CaPd2P4 [I4/mmm, tetragonal] | PBEsol | G_VRH 25.98 GPa | Young's modulus (Voigt–Reuss–Hill average) 72.14 GPa | elastic stiffness coefficient c11 195.9 GPa | elastic stiffness coefficient c12 58.49 GPa | elastic stiffness coefficient c13 70.05 GPa | elastic stiffness coefficient c33 180.7 GPa
GaAl5N5As [Cm, monoclinic] | PET-OMAD-S (machine-learned potential) | G_VRH 87.43 GPa | Young's modulus (Voigt–Reuss–Hill average) 220.9 GPa | Voigt-Reuss-Hill Poisson ratio ν_VRH 0.263 | Vickers hardness HV from an empirical formula 13.20 GPa | polycrystalline longitudinal elastic wave velocity vl 8.246 km/s | transverse acoustic velocity vT in polycrystalline form 4.675 km/s
CoPdZn10 [C2/m, monoclinic] | PET-OMat-S (machine-learned potential) | G_VRH 28.24 GPa | Young's modulus (Voigt–Reuss–Hill average) 77.24 GPa | Voigt-Reuss-Hill Poisson ratio ν_VRH 0.368 | polycrystalline longitudinal elastic wave velocity vl 4.095 km/s | transverse acoustic velocity vT in polycrystalline form 1.874 km/s | ΘD (elastic) 260.3 K
RaBe2AsP [Cmcm] | PBEsol | G_VRH 47.37 GPa | Young's modulus (Voigt–Reuss–Hill average) 114.7 GPa | Γ-point frequency of the computational cell's topmost phonon branch 546.6 cm⁻¹ | energy of mixing ΔE_mix (reference states: RaBe2P2 and RaBe2As2, both in space group I4/mmm) 1.378 meV per atom | Voigt-Reuss-Hill Poisson ratio ν_VRH 0.211 | polycrystalline longitudinal elastic wave velocity vl 4.605 km/s
W2IrNi [P4/mmm, tetragonal] | PET-OMAD-S (machine-learned potential) | G_VRH 140.0 GPa | Young's modulus (Voigt–Reuss–Hill average) 362.7 GPa | elastic stiffness coefficient c11 563.2 GPa | elastic stiffness coefficient c12 137.6 GPa | elastic stiffness coefficient c13 213.8 GPa | elastic stiffness coefficient c33 410.9 GPa
Cs2CuAuO4 [Amm2, orthorhombic] | MACE-MPA-0+D3(BJ) (machine-learned potential) (remark: doubtful: it relaxed to a cell whose proportions differ from the given one's by over 8%) | G_VRH 14.18 GPa | Young's modulus (Voigt–Reuss–Hill average) 37.29 GPa | Voigt-Reuss-Hill Poisson ratio ν_VRH 0.315 | polycrystalline longitudinal elastic wave velocity vl 3.119 km/s | transverse acoustic velocity vT in polycrystalline form 1.622 km/s | ΘD (elastic) 190.8 K
WRuCoPd [Pmmm] | PET-OMat-S (machine-learned potential) | G_VRH 130.6 GPa | Young's modulus (Voigt–Reuss–Hill average) 332.3 GPa | Voigt-Reuss-Hill Poisson ratio ν_VRH 0.272 | polycrystalline longitudinal elastic wave velocity vl 5.540 km/s | transverse acoustic velocity vT in polycrystalline form 3.102 km/s | ΘD (elastic) 428.9 K
HfTa3C2N2 [P3m1] | PBEsol | G_VRH 171.8 GPa | Young's modulus (Voigt–Reuss–Hill average) 433.6 GPa | elastic stiffness coefficient c11 515.8 GPa | elastic stiffness coefficient c12 133.6 GPa | elastic stiffness coefficient c13 211.6 GPa | elastic stiffness coefficient c33 621.8 GPa
CuAgGa4As2S4 [C222, orthorhombic] | PET-MAD-S 1.6 (machine-learned potential) | G_VRH 29.96 GPa | Young's modulus (Voigt–Reuss–Hill average) 78.24 GPa | Γ-point frequency of the computational cell's topmost phonon branch 329.6 cm⁻¹ | energy of mixing ΔE_mix (reference states: CuGa2AsS2 and AgGa2AsS2, both in space group I-4m2) 6.141 meV per atom | Voigt-Reuss-Hill Poisson ratio ν_VRH 0.306 | polycrystalline longitudinal elastic wave velocity vl 4.735 km/s
Ir5Co3 [P4/mmm, tetragonal] | SevenNet-l3i5 (machine-learned potential) | G_VRH 120.3 GPa | Young's modulus (Voigt–Reuss–Hill average) 314.5 GPa | elastic stiffness coefficient c11 453.7 GPa | elastic stiffness coefficient c12 117.6 GPa | elastic stiffness coefficient c13 245.0 GPa | elastic stiffness coefficient c33 327.9 GPa
Ta2HfVN4 [P4mm, tetragonal] | MACE-MPA-0 (machine-learned potential) | G_VRH 106.0 GPa | Young's modulus (Voigt–Reuss–Hill average) 285.6 GPa | elastic stiffness coefficient c11 474.0 GPa | elastic stiffness coefficient c12 290.9 GPa | elastic stiffness coefficient c13 208.6 GPa | elastic stiffness coefficient c33 445.6 GPa
TaNb2Ru6Pt3 [C2/m] | MACE-MPA-0 (machine-learned potential) | G_VRH 146.2 GPa | Young's modulus (Voigt–Reuss–Hill average) 375.5 GPa | Γ-point frequency of the computational cell's topmost phonon branch 211.3 cm⁻¹ | energy of mixing ΔE_mix (reference states: NbRu2Pt and TaRu2Pt, both in space group P4/mmm) -1.297 meV per atom | Voigt-Reuss-Hill Poisson ratio ν_VRH 0.284 | polycrystalline longitudinal elastic wave velocity vl 5.850 km/s